We ran HSE06 on N on O's site next to N on O's site in rutile GeO2 in P42/mnm (charge +1, spin 1/2, about C1 symmetry, nucleus: Ge with 5 O at 1.84 to 1.93 Å and 1 N at 1.93 Å, 1.93 Å from the atom with the most spin) (remark: this charge is never the stable one; the sign means little, as η is near 1) and found that its nuclear quadrupole coupling constant CQ of ⁷³Ge is -27.8 MHz and its EFG asymmetry (Vxx − Vyy)/Vzz is 0.97.